{"formula": "BClBrI", "sg": "P21/m", "xc": "rev-vdW-DF2", "calculated Eg [eV]": 3.1}
{"formula": "CsNpCuS3", "sg": "Cmcm, No. 63", "case": "+3% [010] uniaxial strain", "xc": "HSE06", "remark": "doubtful", "calculated Eg [eV]": 1.9}
{"formula": "BaPb2Hf3O9", "sg": "Cmmm, No. 65", "xc": "SOGGA11-X", "calculated Eg [eV]": 6.4}
{"formula": "SrTiF6", "sg": "R-3m, No. 166", "case": "same cell size and shape as SrCrF6", "xc": "vdW-DF2", "calculated Eg [eV]": 4.0}
{"formula": "Sc2Si4O11", "sg": "P-1, No. 2", "xc": "GW (G₀W₀@HSE06)", "calculated Eg [eV]": 7.7}
{"formula": "Sr4Ru2CoNiSi4", "sg": "Fmm2, No. 42", "xc": "PBEsol", "calculated Eg [eV]": 0.0}
{"formula": "SiHF3", "sg": "P6_3, No. 173", "case": "at p = 2 GPa", "xc": "HSE06+D3", "calculated Eg [eV]": 10.3}
{"formula": "Zr8W", "sg": "I4/mmm, No. 139", "xc": "HISS", "calculated Eg [eV]": 0.0}
{"formula": "Ga5N3As2", "sg": "C2, No. 5", "xc": "r2SCAN", "calculated Eg [eV]": 0.9}
{"formula": "Ca2Ag7AuP4", "sg": "Pm, No. 6", "case": "under biaxial strain of +2.4% in the (001) plane", "xc": "LDA", "calculated Eg [eV]": 0.0}
{"formula": "C6H14Cl4CoAs2", "sg": "P2_1/c, No. 14", "xc": "B1WC", "calculated Eg [eV]": 3.7}
{"formula": "beta-PbO2", "case": "under biaxial strain of +0.5% in the (110) plane", "xc": "HSE06", "calculated Eg [eV]": 0.0, "expt.": "unstrained PbO2 (β, P42/mnm): optical gap 1.7 eV"}
{"formula": "MgSc5Ni3Au3", "sg": "Imm2, No. 44", "case": "same cell size and shape as MgSc5Cu3Ni3", "xc": "r2SCAN", "calculated Eg [eV]": 0.0}
{"formula": "Cu3CS4", "sg": "I-42m, No. 121", "xc": "r2SCAN", "calculated Eg [eV]": 0.0}
{"formula": "NbCo3Si4", "sg": "R3, No. 146", "xc": "HSE06", "calculated Eg [eV]": 0.0}
{"formula": "In2SnTe", "sg": "I-42d, No. 122", "xc": "HSE06", "calculated Eg [eV]": 0.2}
{"formula": "Ba8LaYS10", "sg": "P4, No. 75", "xc": "r2SCAN", "calculated Eg [eV]": 0.0}
{"formula": "V2MoO8", "sg": "Cmm2", "case": "+1% biaxial strain in the (010) plane", "xc": "GW (G₀W₀@r2SCAN)", "calculated Eg [eV]": 2.1}
{"formula": "ScAuGa", "sg": "P-6m2, No. 187", "xc": "HSE06", "calculated Eg [eV]": 0.0}
{"formula": "CH6F6N3As", "sg": "R-3m, No. 166", "case": "at p = 1.5 GPa", "xc": "HSE06+D3(BJ)", "calculated Eg [eV]": 5.3}
{"formula": "γ-WO3", "case": "under biaxial strain of +0.5% in the (010) plane", "xc": "HSE06", "calculated Eg [eV]": 2.6, "expt.": "WO3 (P21/c): band gap 2.8 eV (n-type)"}
{"formula": "C28H14O6", "sg": "P21/c", "xc": "LDA", "calculated Eg [eV]": 0.5}
{"formula": "TiFe6Ge6", "sg": "Immm", "xc": "PBEsol", "calculated Eg [eV]": 0.0}
{"formula": "Ag3Al5", "sg": "Pmmm, No. 47", "xc": "HSE06", "calculated Eg [eV]": 0.0}
{"formula": "NaCdI3", "sg": "R-3, No. 148", "case": "under biaxial strain of +1% in the (0001) plane", "xc": "RS-DDH", "calculated Eg [eV]": 3.8}
{"formula": "C10H5ClO3", "sg": "P-1", "xc": "r2SCAN+D3(BJ)", "calculated Eg [eV]": 2.6}
{"formula": "MoSTe", "sg": "Imma", "xc": "PBEsol", "calculated Eg [eV]": 0.0}
{"formula": "Ta3SBr7", "sg": "Cm, No. 8", "case": "uniaxial [010] strain of +3%, laterally clamped", "xc": "HSE12", "calculated Eg [eV]": 1.9}
{"formula": "Ag2ZnSc2S5", "sg": "Cm, No. 8", "xc": "HSE06", "calculated Eg [eV]": 2.6}
{"formula": "Nb2Mo5", "sg": "C2/m, No. 12", "case": "under biaxial strain of +3% in the (001) plane", "xc": "PBEsol", "calculated Eg [eV]": 0.0}
{"formula": "PbCd2ZnSe4", "sg": "P1, No. 1", "case": "54% unlike-species pairs, P1 ordering", "xc": "PBEsol", "calculated Eg [eV]": 0.8}
{"formula": "Ge3S4Te2", "sg": "P-3m1", "xc": "r2SCAN+rVV10", "calculated Eg [eV]": 0.0}